DFT results

r²SCAN+SOC run on Ni8Ga (I4/mmm) finished: density of states N(E) averaged over approximately E_F ± 0.2 eV = 1.023 states/eV per atom, largest atomic spin magnetic moment = 0.569 μB, maximum absolute site-resolved orbital moment m_orb = 0.036 μB
LDA run on monoclinic MnAu₆Cd (C2/m) finished: density of states N(E) averaged over approximately E_F ± 0.2 eV = 0.395 states/eV per atom, spin polarization P close to the Fermi level = -23.69 %, largest atomic spin magnetic moment = 3.788 μB
LAK run on orthorhombic Nb₃B₄ (Immm), biaxially strained by +2% in the (100) plane, cell otherwise fixed finished: density of states N(E) averaged over approximately E_F ± 0.2 eV = 0.293 states/eV per atom
LDA run on monoclinic Ti₃Ta₇ (C2/m) finished: density of states N(E) averaged over approximately E_F ± 0.2 eV = 1.707 states/eV per atom
AM05+SOC run on hexagonal Mn₅Pt (P6̄2m), at the lattice parameters of Mn₅Ni finished: density of states N(E) averaged over approximately E_F ± 0.2 eV = 1.140 states/eV per atom
r2SCAN run on trigonal Cu₂Al₃ (P3̄m1) finished: density of states N(E) averaged over approximately E_F ± 0.2 eV = 0.216 states/eV per atom
AM05 run on trigonal VTi₂Si₂C₅ (P3m1) finished: density of states N(E) averaged over approximately E_F ± 0.2 eV = 0.525 states/eV per atom, largest atomic spin magnetic moment = 0.000 μB
PBEsol run on tetragonal Y₂Pt₂In (P4/mbm) (remark: doubtful) finished: density of states N(E) averaged over approximately E_F ± 0.2 eV = 0.529 states/eV per atom
BLYP run on orthorhombic Zn₂SeTe (Pmmn) finished: density of states N(E) averaged over approximately E_F ± 0.2 eV = 0.301 states/eV per atom
rSCAN run on VHfCN (R3m) finished: density of states N(E) averaged over approximately E_F ± 0.2 eV = 0.425 states/eV per atom, mean Fermi speed = 4.179 10⁵ m/s
AM05 run on hexagonal Y₈Pd (P6̄2m), (0001) biaxial strain, ε = -2.4% finished: density of states N(E) averaged over approximately E_F ± 0.2 eV = 1.264 states/eV per atom
PBEsol run on Mn2MoN (R3m), -2% biaxial strain in the (11-20) plane finished: density of states N(E) averaged over approximately E_F ± 0.2 eV = 1.015 states/eV per atom, mean Fermi speed = 2.585 10⁵ m/s, spin polarization P close to the Fermi level = -4.01 %, largest atomic spin magnetic moment = 0.878 μB, E_strain = 12.65 meV atom⁻¹, average in-plane normal stress (+ tensile, − compressive) = -10.21 GPa
r2SCAN run on PdTe2 (P-3m1), +0.75% shear strain between [0001] and [1-100] finished: density of states N(E) averaged over approximately E_F ± 0.2 eV = 0.467 states/eV per atom, E_strain = 0.074 meV atom⁻¹, shear stress = 0.084 GPa
r2SCAN run on LaCuPb (P63mc), -1.5% biaxial strain in the (10-10) plane finished: density of states N(E) averaged over approximately E_F ± 0.2 eV = 0.182 states/eV per atom, E_strain = 4.026 meV atom⁻¹, average in-plane normal stress (+ tensile, − compressive) = -1.719 GPa
r2SCAN run on Sc6PtSe2 (P-62m), on the lattice of Sc6PtTe2 finished: density of states N(E) averaged over approximately E_F ± 0.2 eV = 1.168 states/eV per atom
HSE06 run on orthorhombic FeAlSi₂ (Cmcm), uniaxial strain ε = +4.5% along [001] finished: density of states N(E) averaged over approximately E_F ± 0.2 eV = 0.232 states/eV per atom
r2SCAN run on Mg2RhIn (Cmcm), +1.2% shear strain between [001] and [010] finished: density of states N(E) averaged over approximately E_F ± 0.2 eV = 0.406 states/eV per atom, E_strain = 0.356 meV atom⁻¹, shear stress = 0.509 GPa
mBEEF run on tetragonal Sc₄Au₃Cu (P4/mmm), (001) biaxial strain, ε = +0.75% finished: density of states N(E) averaged over approximately E_F ± 0.2 eV = 0.621 states/eV per atom
LDA run on 1T-TiS2 (P-3m1), +2% uniaxial strain along [0001] finished: density of states N(E) averaged over approximately E_F ± 0.2 eV = 0.228 states/eV per atom, mean Fermi speed = 3.735 10⁵ m/s, E_strain = 1.226 meV atom⁻¹, σ (uniaxial, tension positive) = 1.119 GPa
r²SCAN+rVV10 run on monoclinic NbPt₂Se₄Te₂ (Cm), uniaxial strain ε = -0.5% along [010] finished: density of states N(E) averaged over approximately E_F ± 0.2 eV = 0.460 states/eV per atom, E_strain = 0.173 meV atom⁻¹, σ (uniaxial, tension positive) = -0.484 GPa
HSE06 run on tetragonal VCu₃ (P4/mmm) finished: density of states N(E) averaged over approximately E_F ± 0.2 eV = 0.566 states/eV per atom, mean Fermi speed = 4.955 10⁵ m/s
HSE06 run on rhombohedral CaSn₂Bi₂ (R3̄m), (101̄0) biaxial strain, ε = -3% finished: density of states N(E) averaged over approximately E_F ± 0.2 eV = 0.067 states/eV per atom, E_strain = 13.11 meV atom⁻¹, average in-plane normal stress (+ tensile, − compressive) = -2.243 GPa
PBEsol run on tetragonal CaZr₂Mo (P4/mmm) finished: density of states N(E) averaged over approximately E_F ± 0.2 eV = 0.975 states/eV per atom, mean Fermi speed = 2.434 10⁵ m/s
LDA run on Fe5Pt3 (P4/mmm) finished: density of states N(E) averaged over approximately E_F ± 0.2 eV = 1.075 states/eV per atom, spin polarization P close to the Fermi level = -46.26 %, largest atomic spin magnetic moment = 2.708 μB
LDA run on cubic TaCo₄Cu (F4̄3m), (001) biaxial strain, ε = +1.5% finished: density of states N(E) averaged over approximately E_F ± 0.2 eV = 1.381 states/eV per atom, spin polarization P close to the Fermi level = -53.66 %, largest atomic spin magnetic moment = 0.766 μB
r²SCAN+D3(BJ) run on monoclinic PdGeTe₄ (P2/m) finished: density of states N(E) averaged over approximately E_F ± 0.2 eV = 0.487 states/eV per atom
HSE12s run on hexagonal V₄ZnC₂As (P6̄m2), uniaxial strain ε = -0.75% along [112̄0] finished: density of states N(E) averaged over approximately E_F ± 0.2 eV = 0.398 states/eV per atom, E_strain = 0.657 meV atom⁻¹, σ (uniaxial, tension positive) = -2.555 GPa
PBEsol run on tetragonal FePt₄Pd₄ (I4/mmm), at the lattice parameters of FePt₄Ni₄ finished: density of states N(E) averaged over approximately E_F ± 0.2 eV = 0.879 states/eV per atom, spin polarization P close to the Fermi level = -2.68 %, largest atomic spin magnetic moment = 3.124 μB
MS-B86bl run on tetragonal Mn₂CuGa (P4/mmm) finished: density of states N(E) averaged over approximately E_F ± 0.2 eV = 0.730 states/eV per atom, mean Fermi speed = 3.045 10⁵ m/s, spin polarization P close to the Fermi level = -55.75 %, largest atomic spin magnetic moment = 3.018 μB
OFR2 run on orthorhombic MgRuIn (Amm2) finished: density of states N(E) averaged over approximately E_F ± 0.2 eV = 0.412 states/eV per atom
r2SCAN run on tetragonal Cu₃AsTe₄ (I4̄2m) finished: density of states N(E) averaged over approximately E_F ± 0.2 eV = 0.322 states/eV per atom
r²SCAN+D3(BJ) run on Cd2Zn3Ga3 (R32), +3% biaxial strain in the (0001) plane (remark: doubtful) finished: density of states N(E) averaged over approximately E_F ± 0.2 eV = 0.346 states/eV per atom